Simulation summary

| Compound | Symmetry | System | Theory | Remark | Result |
|---|---|---|---|---|---|
| Mg2Sc6O | Fm-3m | Mn substituting for Mg, 1 in 8 | GGA-PBEsol | - | unit-cell parameter a 8.964 Å; average distance from the dopant site to its 12 nearest neighbors 3.076 Å; volume change per atom -1.346 % |
| MgZn2O3 | Amm2, orthorhombic | substitutional Sn impurity at the Zn site (Sn_Zn) (site 3 of 4), sublattice concentration 1/8 | r2SCAN+rVV10 | - | unit-cell parameter a 4.377 Å; unit cell dimension b 3.449 Å; unit-cell parameter c 18.40 Å; average distance from the dopant site to its 5 nearest neighbors 2.254 Å; volume change per atom 4.144 % |
| CaPt2GaSn | P4/nmm, tetragonal | - | r2SCAN meta-GGA | - | unit-cell parameter a 4.297 Å; unit-cell parameter c 11.07 Å; ρ 10.05 g cm⁻³; nearest-neighbor distance averaged over all atoms 2.725 Å; shortest interatomic distance d_min 2.539 Å |
| Al2SnTe | I-42d | Bi substituting for Sn, 1 in 8 | r2SCAN meta-GGA | - | unit-cell parameter a 6.257 Å; unit-cell parameter c 12.49 Å; average distance from the dopant site to its 4 nearest neighbors 2.751 Å; volume change per atom 0.914 % |
| YMn3Al4O12 | Im-3, cubic | substitutional Ni impurity at the Mn site (Ni_Mn), sublattice concentration 1/6 | r2SCAN meta-GGA | not the ground state | unit-cell parameter a 7.156 Å; average distance from the dopant site to its 4 nearest neighbors 1.884 Å; volume change per atom -0.449 % |
| BaHfS3 | Cmmm | O substituting for S (6-fold site), 1 in 18 | r2SCAN meta-GGA | - | unit-cell parameter a 6.874 Å; unit cell dimension b 14.39 Å; unit-cell parameter c 4.964 Å; average distance from the dopant site to its 2 nearest neighbors 1.979 Å; volume change per atom -2.456 % |
| beta-Nb2C | P-31m | Ti substituting for Nb, 1 in 18 | r2SCAN meta-GGA | - | unit-cell parameter a 5.420 Å; unit-cell parameter c 4.947 Å; average distance from the dopant site to its 3 nearest neighbors 2.161 Å; volume change per atom -0.373 % |
| LaGaSe2 | Pmn21, orthorhombic | - | r2SCAN meta-GGA | - | unit-cell parameter a 4.333 Å; unit cell dimension b 7.828 Å; unit-cell parameter c 5.915 Å |
| Au2Cu3Zn3 | Pmmm, orthorhombic | substitutional Cd impurity at the Cu site (Cd_Cu) (next to 4 Au, 4 Cu and 4 Zn), sublattice concentration 1/12 | r2SCAN meta-GGA | - | unit-cell parameter a 3.823 Å; unit cell dimension b 3.890 Å; unit-cell parameter c 7.591 Å; average distance from the dopant site to its 12 nearest neighbors 2.789 Å; volume change per atom 2.096 % |
| HfTi2TaN4 | P3m1 | Nb substituting for Ta (site 2 of 2), 16.7% Nb | r2SCAN meta-GGA | - | unit-cell parameter a 2.995 Å; unit-cell parameter c 21.24 Å; average distance from the dopant site to its 6 nearest neighbors 2.203 Å; volume change per atom 0.035 % |
| SnGeSi4 | I-4m2, tetragonal | substitutional Bi impurity at the Sn site (Bi_Sn), sublattice concentration 1/5 | r2SCAN meta-GGA | - | unit-cell parameter a 3.994 Å; unit-cell parameter c 17.17 Å; average distance from the dopant site to its 4 nearest neighbors 2.665 Å; volume change per atom 0.476 % |
| Ti5Ge2Sb | I4/mcm | - | r2SCAN meta-GGA | - | unit-cell parameter a 6.709 Å; unit-cell parameter c 12.00 Å |
| Au13Cu2 | P-1, triclinic | substitutional Zn impurity at the Au site (Zn_Au) (site 6 of 7), sublattice concentration 1/26 | r2SCAN meta-GGA | - | unit-cell parameter a 5.022 Å; unit cell dimension b 7.022 Å; unit-cell parameter c 7.515 Å; average distance from the dopant site to its 12 nearest neighbors 2.829 Å; volume change per atom -0.810 % |
| NbMoSSe3 | Pmm2, orthorhombic | substitutional P impurity at the S site (P_S), sublattice concentration 1/4 | r2SCAN+D3(BJ) | - | unit-cell parameter a 3.368 Å; unit cell dimension b 12.60 Å; unit-cell parameter c 5.813 Å; average distance from the dopant site to its 3 nearest neighbors 2.430 Å; volume change per atom -0.188 % |
| CdZn2S2Se | Cm, monoclinic | - | r2SCAN meta-GGA | - | unit-cell parameter a 6.895 Å; unit cell dimension b 3.981 Å; unit-cell parameter c 19.81 Å |
| LaPdHg | P31m, trigonal | substitutional Co impurity at the Pd site (Co_Pd) (next to 6 Hg and 3 La), sublattice concentration 1/9 | r2SCAN meta-GGA | - | unit-cell parameter a 7.811 Å; unit-cell parameter c 4.034 Å; average distance from the dopant site to its 9 nearest neighbors 2.910 Å; volume change per atom -0.401 % |
| CrRh2Pt | P4/mmm, tetragonal | - | r2SCAN meta-GGA | - | unit-cell parameter a 3.818 Å; unit-cell parameter c 3.818 Å |
| ScIn4GaN6 | P3 | - | r2SCAN meta-GGA | - | unit-cell parameter a 6.033 Å; unit-cell parameter c 5.563 Å |
| Cu2InGaSe4 | I-42m, tetragonal | substitutional Ge impurity at the Ga site (Ge_Ga), sublattice concentration 1/4 | r2SCAN meta-GGA | - | unit-cell parameter a 5.740 Å; unit-cell parameter c 11.36 Å; average distance from the dopant site to its 4 nearest neighbors 2.542 Å; volume change per atom 1.057 % |
| In3Ga2Al3As8 | Cm, monoclinic | substitutional Cd impurity at the Ga site (Cd_Ga) (site 1 of 2), sublattice concentration 1/6 | r2SCAN meta-GGA | - | unit-cell parameter a 7.152 Å; unit cell dimension b 4.130 Å; unit-cell parameter c 27.24 Å; average distance from the dopant site to its 4 nearest neighbors 2.628 Å; volume change per atom 0.720 % |
| Pd2Cu3 | C2/m, monoclinic | substitutional Ni impurity at the Pd site (Ni_Pd), sublattice concentration 1/12 | r2SCAN meta-GGA | - | unit-cell parameter a 8.215 Å; unit cell dimension b 3.730 Å; unit-cell parameter c 5.821 Å; average distance from the dopant site to its 12 nearest neighbors 2.583 Å; volume change per atom -1.216 % |
| Sc2FeCo3 | R-3m, rhombohedral | - | r2SCAN meta-GGA | - | unit-cell parameter a 4.969 Å; unit-cell parameter c 11.70 Å |
| Na2PbMnBr6 | R3, rhombohedral | substitutional I impurity at the Br site (I_Br) (site 1 of 2), sublattice concentration 1/18 | HSE06 hybrid DFT | - | unit-cell parameter a 7.373 Å; unit-cell parameter c 19.85 Å; average distance from the dopant site to its 4 nearest neighbors 3.112 Å; volume change per atom 1.279 % |
| Cu2ZnSnS4 | I-42m | Pb substituting for Cu, 1 in 10 | r2SCAN meta-GGA | - | unit-cell parameter a 5.468 Å; unit-cell parameter c 11.05 Å; average distance from the dopant site to its 4 nearest neighbors 2.781 Å; volume change per atom 4.268 % |
| NiTl2OsO6 | Fm-3m, cubic | - | r2SCAN meta-GGA | not the ground state | unit-cell parameter a 7.925 Å |
| VCrFe2 | F-43m, cubic | - | GGA-PBEsol | - | unit-cell parameter a 5.632 Å; ρ 7.981 g cm⁻³; nearest-neighbor distance averaged over all atoms 2.439 Å; shortest interatomic distance d_min 2.439 Å |
| NbWS2Se2 | P3m1, trigonal | substitutional As impurity at the Se site (As_Se) (site 3 of 4), sublattice concentration 1/16 | r2SCAN+rVV10 | - | unit-cell parameter a 3.305 Å; unit-cell parameter c 25.49 Å; average distance from the dopant site to its 3 nearest neighbors 2.592 Å; volume change per atom -0.058 % |
| MgCdSSe | Pm | - | HSE06 hybrid DFT | - | unit-cell parameter a 5.897 Å; unit cell dimension b 4.181 Å; unit-cell parameter c 8.360 Å; ρ 3.992 g cm⁻³; nearest-neighbor distance averaged over all atoms 2.507 Å; conventional-cell β 90.22 degrees |
| CsHg | P-1, triclinic | - | r2SCAN meta-GGA | - | unit-cell parameter a 7.294 Å; unit cell dimension b 7.598 Å; unit-cell parameter c 7.688 Å |
| Cu2STe | P4mm, tetragonal | substitutional Br impurity at the S site (Br_S), 25% Br doping | r2SCAN+D3(BJ) | - | unit-cell parameter a 3.751 Å; unit-cell parameter c 5.691 Å; average distance from the dopant site to its 4 nearest neighbors 2.526 Å; volume change per atom 4.893 % |
| WPt3Cu2 | P4/mmm | - | r2SCAN meta-GGA | - | unit-cell parameter a 2.784 Å; unit-cell parameter c 10.93 Å; ρ 17.57 g cm⁻³; nearest-neighbor distance averaged over all atoms 2.662 Å; mean interatomic distance between copper and its 12 nearest neighbouring atoms 2.697 Å |
| SrAu4Zn6 | P-6m2, hexagonal | - | r2SCAN meta-GGA | - | unit-cell parameter a 7.351 Å; unit-cell parameter c 4.269 Å |